A Si atom (bonded to 3 O at 1.62 to 1.65 Å; 0.0 Å from the defect's centre; 3.6 Å into the amorphous SiO2 from the interface) at a Si dangling bond (backed by three O) (charge 0; spin moment 1 μB; 3.6 Å into the amorphous SiO2 from the interface) in a stack of SiO₂/Si(001) (model 3) was studied in HSE06 hybrid DFT (remark: one small model of the interface), where its ground-state IAO charge of Si equals 1.40 e.